{"formula": "monoclinic ZrO2(-111), hydroxylated (4.5 bridging OH per nm²)", "case": "reaction Hf(OtBu)4 → Hf(OtBu)3* + OtBu* (Hf(OtBu)4 = tetrakis(tert-butoxo)hafnium), at a gas pressure of 10 Pa, in a 1.33 nm² simulation cell", "xc": "transition-state theory on optB88-vdW//r2SCAN+rVV10", "remark": "r2SCAN+rVV10 missed its lab check on sticking probabilities; a lower path may exist; crowded by its periodic images; includes a rearrangement of the surface; the saddle may be that of another motion; with estimated vibrations", "log10 k_fwd (k_fwd in s⁻¹, adsorbed reactant) at 250 °C": 3.6}
{"formula": "amorphous In-Ga-Zn oxide (In:Ga:Zn = 1:1:2)", "case": "In atom (bonded to 5 O at 2.07 to 2.38 Å), defect-free, quenched sample 3", "xc": "r²SCAN", "remark": "such values missed their lab check, which had only other elements; a learned potential made the glass", "¹¹⁵In NQCC (C_Q) [MHz]": 189, "η_Q": 0.81}
{"formula": "a-InZnO (In:Zn = 1:3)", "case": "13 O atoms (those within 4 Å of the defect) at an O vacancy holding one H (charge +1; as H on metal; the missing O was bonded to 2 In and 2 Zn; nearest metals Zn at 1.8 Å, Zn at 2.3 Å, In at 2.5 Å, In at 2.6 Å and Zn at 2.8 Å)", "xc": "r²SCAN", "remark": "not checked against measurements; a learned potential made the glass; without the cell's charged background, about 0.2 eV higher per unit of positive charge", "mean O 1s ΔBE (initial state, same atoms, defective minus defect-free) [eV]": 0.04}
{"formula": "amorphous phase of In-Ga-Zn-O with 1:2:1 cation stoichiometry", "case": "O atom (neighbours Zn at 1.98 Å (which has 5 O), Ga at 2.01 Å (5 O), In at 2.18 Å (5 O), In at 2.25 Å (5 O); 2.79 Å from the defect) at an O vacancy (charge +2; the missing O was bonded to 3 In; nearest metals In at 2.3 Å, In at 2.5 Å, In at 2.7 Å, Ga at 3.3 Å and Ga at 3.9 Å), broadened by 1 eV, energy scale aligned to the experimental peak of ZnO", "xc": "LAK with a full core hole on r2SCAN geometries", "remark": "such values missed their lab check; a learned potential made the glass", "5th peak energy in O K-XANES (of 5 peaks) [eV]": 542.8}
{"formula": "polar orthorhombic (Pca21) Hf0.5Zr0.5O2 with Gd on 3.12% of the cation sites, Ga on 3.12% of the cation sites and compensating vacancies on 1.56% of the O sites", "case": "stress-free, one quasi-random Hf15Zr15GdGaO63 cell, uniform polarization reversal through the tetragonal structure", "xc": "r²SCAN", "remark": "the same calculation in r2SCAN+rVV10 missed its lab check; real films switch at far lower fields", "forward intrinsic coercive field (maximum-slope estimate from the switching path) [MV/cm]": 10.4, "E_c,int from the path's maximum slope, backward direction [MV/cm]": 5.5}
{"formula": "bare Cu(111)", "case": "HfCl4 adsorbed on a full inhibitor layer of 1,3-dimethylimidazol-2-ylidene (bound by IMe → C5H7N2* + ½ H2; 3.4 per nm²), less one molecule per cell,, 1.48 nm² cell", "xc": "optB88-vdW//r2SCAN+rVV10", "remark": "not checked against measurements", "adsorption energy for molecular (undissociated) adsorption, negative if favourable [eV]": -0.87}
{"formula": "InSb (indium monoantimonide)", "sg": "F-43m", "case": "slip by 1/2[1-10] on (110)", "xc": "r²SCAN", "magnitude of the slip vector [Å]": 4.635}
{"formula": "H-containing amorphous SiOCN (11 at.% H, simulated as Si40O40N18C10H14)", "case": "one NO molecule, at one cell's bottleneck, in a ring of 9 Si, 2 C, 4 N and 3 O atoms, centred 1.96 Å from the nearest atom of the undisturbed glass, closest contact N to H 2.33 Å, at the transition state", "xc": "r2SCAN+rVV10", "remark": "the glass is a bond-switching model; the search can miss sites where the gas takes an electron or reacts", "molecular Bader charge [e]": -0.07, "proportion of the isolated molecule's spin that remains localised on it": 0.96, "molecular bond length [Å]": 1.170, "displacement of the most displaced atom of the amorphous host [Å]": 1.41, "E_strain (glass) [eV]": 0.43}